1. (001) ScSbO4 surface [P21/c, monoclinic], 10.5 Å thick layer: MACE-MPA-0 (machine-learned potential) surface energy 1.3 J/m2
2. Nb2MoGa2 [P4/mbm], (100) surface, 10.1 Å film: r2SCAN+SOC (remark: doubtful: it includes the strain energy of another functional's geometry) surface energy 2.6 J/m2